First-principles data

Q: What does ωB97M-V//ωB97X-D3(BJ) give for the gas-phase silylation reaction In(CH3)3 + SiH4 → In(SiH3)(CH3)2 + CH4 (remark: not checked against measurements)?
A: The enthalpy of reaction at 298 K is -46.6 kJ mol⁻¹, the Gibbs free energy of reaction at 100 °C and 1 bar is -46.7 kJ mol⁻¹, the Gibbs free energy of reaction at 200 °C and 1 bar is -46.5 kJ mol⁻¹, the Gibbs free energy of reaction at 300 °C and 1 bar is -46.3 kJ mol⁻¹ and the Gibbs free energy of reaction at 400 °C and 1 bar is -46.0 kJ mol⁻¹.

Q: What does HSE06-D3(BJ)//r2SCAN+rVV10 give for the reaction Zn-O-H* + HfCl4 → Zn-O-HfCl3* + HCl (next cycle's ligand exchange; following O-H* + ZnMe2 → O-ZnMe* + CH4 and then O-ZnMe* + H2O → O-Zn(OH)* + CH4; the grafted Zn is bonded to one O and one OH of the surface) on hydroxylated α-cristobalite SiO2(101) with 4.9 single silanols per nm² (1.63 nm² cell) (remark: r2SCAN+rVV10 missed its lab check on barriers)?
A: The forward reaction barrier from the adsorbed state is 1.39 eV, the transition-state energy relative to the separated reactants is -0.69 eV, the barrier for the back reaction of the adsorbed products is 0.07 eV and the overall energy barrier including desorption (largest rise from any state to a later one) is 1.65 eV.

Q: What does HSE06 on r2SCAN+rVV10 geometries give for a substrate-free ZrO2 film 6 cation layers thick, cut parallel to the (112) plane of the tetragonal P42/nmc crystal (indexed on a 3.6 × 3.6 × 5.2 Å cell, bare, held to its symmetry) (remark: not checked against measurements; keeps its phase only while its symmetry is held)?
A: The specific surface energy (mean of both faces) is 1.58 J m-2, the energy difference E − Em (m: bulk monoclinic P21/c phase) is 704.9 meV per cation and the abs(E_vac(top face) − E_vac(bottom face)) is 0.00 eV.

Task: estimate the PBEsol ΔSCF on r2SCAN+rVV10 geometries result for a C atom (bonded to 2 O and C) of intact adsorbed EtCOOH on amorphous HfO2 with 6.7 OH per nm² (coverage 0.84 per nm²) (remark: its lab check passed, but had no case like this; one small patch, and a learned potential made the glass; less sure, as electrons probably drifted into a level that the hole pulls down).
Answer: C 1s binding energy (referenced to the vacuum level of the adsorbate-free surface, calibrated to one measured line) 293.59 eV

Task: estimate the rev-vdW-DF2 result for the band of the O-H stretch of weakly hydrogen-bonded OH bonded to three Mg (3 modes per cell) at the reacting site after the step O-H* + HfCl4 → O-HfCl3* + HCl on hydroxylated MgO(111), with 13.1 bridging OH per nm² (0.9 nm² cell) (remark: not checked against measurements; the product may have lower forms).
Answer: IIR per cell (E ⊥ surface) 260 km/mol

Task: estimate the HSE06 result for an O vacancy in a sandwich of amorphous ZrO2 between TiN(001) electrodes (2.3 Å from the electrode's outer plane at interface 2, at a site bonded to 1 Ti + 3 Zr, 8.6×10¹³ per cm²) (remark: one site in one model; the defect moves or rebonds away from this site).
Answer: change in the electrode's Bader electron count caused by the defect 1.71

Task: estimate the LAK on r2SCAN geometries result for SnO2 (P42/mnm) doped on the Sn site at an atomic ratio W/(W+Sn) of 6.25% (1.7×10²¹ cm⁻³) (periodic array of neutral dopants, at the undoped r2SCAN lattice, no spin-orbit coupling) (remark: not checked against measurements; dopant states pin the Fermi level, so the carrier count is an estimate).
Answer: magnetic moment per impurity atom 1.71 μ_B, atom-resolved magnetic moment M(W) 1.31 μ_B and magnetic moment on the atoms neighboring W -0.02 μ_B

Task: estimate the ωB97X-D3(BJ) result for gaseous BrCN⁺ (doublet, cation of: cyanogen bromide).
Answer: q_Hirshfeld(Br) 0.69 e, q_Hirshfeld(C) 0.21 e, q_Hirshfeld(N) 0.10 e, spin population (Hirshfeld) of the bromine atom 0.45, spin population (Hirshfeld) of the carbon atom 0.07 and spin population (Hirshfeld) of the nitrogen atom 0.48

Q: What does transition-state theory on HSE06-D3(BJ)//r2SCAN+rVV10 with a ωB97M-V cluster correction give for the etch step H(g) → H (on its neighbour Si), with the surface's Si-Si parted (the first reaction of H• near the Si-Si back bond of (*Si)2(*SiCl)SiCl) on Si(100) 2×1 with both atoms of every dimer bearing one Cl (1.18 nm² cell) (remark: r2SCAN+rVV10 missed its lab check on barriers; a lower path may exist; another bond may react more easily; semilocal DFT tends to lower or remove radicals' barriers; the saddle may be that of another motion)?
A: The log10 r (r in s⁻¹ per free site) from the gas phase at 1 Torr, 25 °C is 3.9, the log10 r (r in s⁻¹ per free site) from the gas phase at 1 Torr, 250 °C is 4.5 and the log10 r (r in s⁻¹ per free site) from the gas phase at 1 Torr, 600 °C is 4.8.

Task: estimate the PBEsol (partly with r2SCAN force constants) + T-matrix and Boltzmann transport result for a B_Sb center in gallium antimonide-I (charge -2, no free-carrier scattering, 1e20 defects/cm³) (remark: the same calculation in r2SCAN missed its lab check on dopants that give free carriers; the host's gap nearly or wholly closes in this functional).
Answer: average inverse relaxation time for phonon-defect scattering at 0.5 THz (mass term only) 0.053 ns⁻¹, average inverse relaxation time for phonon-defect scattering at 1 THz (mass term only) 0.96 ns⁻¹, average inverse relaxation time for phonon-defect scattering at 1.5 THz (mass term only) 8.8 ns⁻¹, average inverse relaxation time for phonon-defect scattering at 2 THz (mass term only) 33 ns⁻¹ and average inverse relaxation time for phonon-defect scattering at 3 THz (mass term only) 18 ns⁻¹

Task: estimate the B3LYP-D4/C-PCM with 12 explicit outer waters result for the water-solvated [Ir(NH3)6]⁴⁺ cation (octahedral, doublet).
Answer: average Ir–N distance for coordinated ammonia 2.087 angstrom, nHB donated to outer-shell waters 16 and number of hydrogen bonds accepted from outer-sphere water molecules 0.00

Task: estimate the ωB97M-V//ωB97X-D3(BJ) result for gaseous Mo(NtBu)(NMe2)2 (name: (tert-butylimido)bis(dimethylamido)molybdenum) (remark: a ground state's spin is unsure).
Answer: spin degeneracy of the electronic ground state 1